1. (100) Ba<sub>2</sub>MgAs<sub>2</sub> surface (Cmc2<sub>1</sub>, no. 36), slab thickness = 9.1 Å: HSE12s (remark: doubtful: it includes the strain energy of another functional's geometry) surface energy 0.78 J/m²
2. Fe8Sn (I4/mmm), (001) surface, 7.1 Å film: HISS (remark: doubtful: it includes the strain energy of another functional's geometry) surface energy -0.57 J/m²